Q: What does DFT (r2SCAN) give for In₆IrO₁₂ (R3̄)?
A: The bulk modulus is 170 GPa.

Q: What does r2SCAN+rVV10 give for LaAcN₂ (Pc)?
A: The shear modulus is 27 GPa and the Young's modulus is 74 GPa.

Task: estimate the DFT (r2SCAN) result for a (123̄2) slab of TaNb₂Re₃ (P3̄m1).
Answer: surface energy 3.5 J/m2

Q: What does DFT (r2SCAN) give for PbZrO3 (Amm2)?
A: The formation energy is -2.7 eV/atom.

Task: estimate the DFT (r2SCAN) result for a (211) slab of RbBa₇Sc₄Nb₄O₂₄ (P4̄3m).
Answer: surface energy 1.3 J/m2

Task: estimate the r2SCAN+rVV10 result for Th2CBi2 (R-3m).
Answer: formation energy -0.3 eV/atom

Q: What does r2SCAN+rVV10 give for HgAl₂S₄ (P4̄2c)?
A: The density is 4.07 g/cm³, the energy above competing phases is 11 meV/atom and the cohesive energy is 3.91 eV/atom.
In the lab, HgAl2S4 (tetragonal, chalcopyrite type, I-4) shows a density of 4.11 g/cm³ (X-ray density).

Task: estimate the DFT (r2SCAN) result for MnAl₂B (Pmmm).
Answer: volume 12 Å³/atom